{"compound": "AgBiClP", "system": "nanosheet, strained +2% along both in-plane axes", "method": "GGA-PBEsol", "remark": "doubtful: the gap is so narrow that the bands may be inverted", "hole eff. mass (directional harmonic avg.) [m0]": 0.157}
{"compound": "GeO8SiZn4", "space_group": "I-4, #82", "system": "shear strain of +1.2% between the [001] and [100] directions", "method": "GGA-PBEsol", "electron effective mass [m0]": 0.29}
{"compound": "Al5As4P", "space_group": "I-4, #82", "system": "-4.5% biaxial strain in (001), no Poisson relaxation", "method": "GFN1-xTB (tight binding)", "lowest optical phonon frequency at Γ (imaginary shown as negative) [cm⁻¹]": 76.59}
{"compound": "Mg2TeS", "space_group": "P-4m2", "method": "PET-OMAD-S+D3(BJ) (machine-learned potential)", "formation energy from the elements [eV/atom]": -1.09}